Simulation summary

Calculations on a (10-10)-oriented surface of hexagonal As<sub>2</sub>CuHf<sub>6</sub> (space group P-62m) (19.0 Å thick film) with v2-sregTM yield a vacuum work function of 3.93 eV.
With PBEsol+SOC, we obtain for a (110)-oriented surface of CsCl-type SbU (7.8 Å thick film) a vacuum work function of 3.79 eV.
With r2SCAN+SOC, we obtain for a (001)-oriented surface of monoclinic Pt<sub>2</sub>Rh<sub>2</sub>Ti<sub>3</sub> (space group C2/m) (12.6 Å thick film) a vacuum work function of 4.44 eV.
With BEEF-vdW, we obtain for a (11-20)-oriented surface of hexagonal CGaHf<sub>2</sub> (space group P6<sub>3</sub>/mmc) (8.1 Å thick film) a vacuum work function of 3.45 eV.
Calculations on a (001) film of La3Ni3Ge2 (about 8 Å thick (on the ordered crystal's own axes), with Sc for the outermost La) with BLYP yield a vacuum work function of 3.91 eV.
Calculations on a (110)-oriented surface of tetragonal AlNb<sub>3</sub>Ru<sub>4</sub> (space group P4/mmm) (10.8 Å thick film) with r2SCAN+SOC yield a vacuum work function of 4.39 eV.
Calculations on a sheet of PdNb2S2Se4 (space group C2/m) (1 layer) with optB88-vdW yield a vacuum work function of 5.53 eV.
Calculations on a (110)-oriented surface of tetragonal Ag<sub>2</sub>Ta<sub>3</sub> (space group I4/mmm) (4.7 Å thick film) with HISS yield a vacuum work function of 4.36 eV.
With r²SCAN, we obtain for a (001)-oriented surface of tetragonal As<sub>2</sub>Ni<sub>4</sub>Sc (space group P4<sub>2</sub>/mnm) (5.6 Å thick film) a vacuum work function of 4.41 eV.
With SOGGA, we obtain for a (110) surface slab of AlCr<sub>4</sub> (~9 Å thick ({310} of the parent cubic lattice)) a vacuum work function of 3.87 eV.
Calculations on neutral Vac_Co in a sheet of CoTeMoO6 (36-atom simulation cell) with PBEsol (remark: not the ground state; doubtful) yield a vacuum work function of 7.05 eV.
With PBEsol, we obtain for a (100)-oriented surface of monoclinic Al<sub>4</sub>Cu<sub>3</sub>Ir<sub>4</sub>Mo (space group C2) (8.1 Å thick film) a vacuum work function of 4.80 eV.
With r²SCAN, we obtain for a (001)-oriented surface of CrB-type SiY (11.4 Å thick film) a vacuum work function of 3.14 eV.
Calculations on a (11-20)-oriented surface of rhombohedral Mo<sub>6</sub>Ta (space group R-3) (11.8 Å thick film) with r2SCAN+SOC yield a vacuum work function of 4.24 eV.
With BLYP, we obtain for a (10-10)-oriented surface of hexagonal AgAl<sub>3</sub>Ge<sub>2</sub>Sc<sub>3</sub> (space group P-62m) (17.5 Å thick film) a vacuum work function of 2.97 eV.
With SCAN+rVV10, we obtain for a (110)-oriented surface of tetragonal Pt<sub>5</sub>Rh (space group P4/mmm) (7.8 Å thick film) a vacuum work function of 5.82 eV.